Crystal  Space group  Functional  Result
L12 yttrium trialuminide  -  r²SCAN  Y 4d orbital occupancy per atom 2.7; centroid of the occupied Y 4d PDOS (EF = 0) -2.48 eV; Al 3p orbital occupancy per atom 2.0; centroid of the occupied Al 3p PDOS (EF = 0) -3.22 eV
strontium molybdenum oxide Sr3MoO6  R-3  r²SCAN  Mo 4d orbital occupancy per atom 3.3; occupied Mo 4d band center relative to the valence band maximum -3.68 eV; O 2p orbital occupancy per atom 5.1; occupied O 2p band center relative to the valence band maximum -1.56 eV
Rh2TeSeBr2  Cm  r²SCAN+rVV10  Se 4p orbital occupancy per atom 4.2; occupied Se 4p band center relative to the valence band maximum -3.43 eV; Br 4p orbital occupancy per atom 5.3; occupied Br 4p band center relative to the valence band maximum -3.69 eV
Ti-Cu-In compound Ti2CuIn  I4/mmm  r²SCAN  In 5p orbital occupancy per atom 2.9; centroid of the occupied In 5p PDOS (EF = 0) -2.89 eV
C6H6CdN4  P-1  r²SCAN+rVV10  H 1s orbital occupancy per atom 0.7; occupied H 1s band center relative to the valence band maximum -5.75 eV
Y-Co-Ga compound YCo2Ga3  Cmcm  r²SCAN  Ga 4p orbital occupancy per atom 2.3; centroid of the occupied Ga 4p PDOS (EF = 0) -3.55 eV
MgPd5Zn4  P4/mmm  r²SCAN  Pd 4d orbital occupancy per atom 9.6; centroid of the occupied Pd 4d PDOS (EF = 0) -3.36 eV; Zn 3d orbital occupancy per atom 10; centroid of the occupied Zn 3d PDOS (EF = 0) -7.52 eV
GdAG garnet  -  r²SCAN  Gd 5d orbital occupancy per atom 1.2; occupied Gd 5d band center relative to the valence band maximum -2.41 eV; Gd 4f orbital occupancy per atom 7.1; occupied Gd 4f band center relative to the valence band maximum -1.76 eV; Al 3p orbital occupancy per atom 0.7; occupied Al 3p band center relative to the valence band maximum -3.18 eV